First-principles data

formula & space group & theory & remark & formation energy from the elements [eV/atom] \\
\hline
YCuMnGe2 & I-4m2 & MACE-MPA-0 (machine-learned potential) & - & -0.48 \\
LaPdSi & P-6m2, #187 & MACE-MPA-0 (machine-learned potential) & - & -0.94 \\
YAlSi & P-6m2, #187 & r²SCAN+D3(BJ)-ATM & - & -0.69 \\
MgSc$_{2}$Ga & Fm-3m, #225 & BLYP & - & -0.31 \\
Zr2AlN & R3m & LAK & doubtful: it includes the strain energy of another functional's geometry & -1.12 \\
ordered MgInI$_{0.5}$Br$_{1.5}$Cl & Fmmm, #69 & r²SCAN & - & -1.41 \\
ScSeO$_{3}$Cl & P2$_{1}$/m, #11 & GGA-PBEsol & - & -1.96 \\
TlBiSe$_{2}$ & R3m, #160 & PET-OMat-S (machine-learned potential) & - & -0.43 \\
ordered Al$_{0.5}$In$_{1.5}$O$_{3}$ & R3, #146 & r²SCAN & - & -2.15 \\
Y3PtZn2 & P4/mmm & HSE & - & -0.72 \\
NbIr$_{4}$ & I4/m, #87 & LDA & doubtful: it includes the strain energy of another functional's geometry & -0.33 \\
CaZn$_{4}$O$_{5}$ & C2/m, #12 & SCAN+rVV10 & doubtful: it includes the strain energy of another functional's geometry & -1.91 \\
Ca$_{4}$NBiTe & Cmcm, #63 & r²SCAN & - & -1.39 \\
ordered Zr$_{0.5}$Hf$_{0.5}$SeTe & P2/m, #10 & rVV10 & - & -1.04 \\
SbNSe & P2$_{1}$/c, #14 & PBEsol+D3 & doubtful: the cell isn't fully relaxed & -0.04 \\
Al4CN2O & I-42m & HSE & doubtful: it includes the strain energy of another functional's geometry & -1.43 \\
SrPb4S5 & Immm & GAM & - & -0.73 \\
Pt2CuAl & I4/mmm & r²SCAN & - & -0.76 \\
Sr$_{3}$YO & Pm-3m, #221 & optB88-vdW & - & -0.94 \\
SnSiO4 & P2221 & AM05 & doubtful: it includes the strain energy of another functional's geometry & -2.01 \\
KCl2F & P4/mmm & PET-MAD-S 1.6+D3(BJ) (machine-learned potential) & - & -1.61 \\
Ca$_{2}$GaSi$_{3}$ & Pmm2, #25 & rev-vdW-DF2 & doubtful: it includes the strain energy of another functional's geometry & -0.41 \\
NbVB$_{8}$ & C2/m, #12 & r²SCAN & - & -0.18 \\
La$_{3}$In$_{2}$Al & P-3m1, #164 & HSE & - & -0.56 \\
Ti$_{6}$Zn$_{2}$As & P-62m, #189 & HSE & doubtful: it includes the strain energy of another functional's geometry & -0.37 \\
Ba2PtH4 & I4/mmm & LAK & - & -0.77 \\
AuAg$_{5}$ & P4/mmm, #123 & mBEEF & - & -0.03 \\
ordered TiPtGe$_{0.5}$Si$_{0.5}$ & R3m, #160 & PET-OMAD-S (machine-learned potential) & - & -0.94 \\
CaYIr$_{2}$Ga & Imm2, #44 & optB88-vdW & doubtful: it includes the strain energy of another functional's geometry & -0.81 \\
ordered Sn$_{0.25}$Ge$_{0.375}$Si$_{0.375}$ & Amm2, #38 & GGA-PBEsol & - & 0.10 \\
Ag$_{2}$PdF$_{3}$Br & Amm2, #38 & OFR2 & - & -0.88 \\
Rb$_{2}$AgBr$_{3}$Cl & Amm2, #38 & MS-B86bl & doubtful: it includes the strain energy of another functional's geometry & -1.16 \\